DFT results

Crystal  Case  Functional  Remark  Integrated IR absorption intensity per cell, summed over both in-plane polarisations [km/mol]
OH-terminated α-cristobalite SiO2(101) with 4.9 single Si-OH groups per nm²  band of the rock of CH3 bonded to Si (mixed with the antisymmetric Si-C stretch of CH3 bonded to Si; the 3rd highest in wavenumber of 3 such; 2 modes per cell) at the reacting site before the step O-SiMe3* + HfCl4 → O-HfCl3* + SiMe3Cl (earlier: SiMe3(NMe2) binds at O-H and loses NMe2 as HNMe2), computational cell 1.6 nm² in area  DFT-PBEsol  not checked against measurements; less sure, as it couples to atoms that were held; rough, from few k-points  33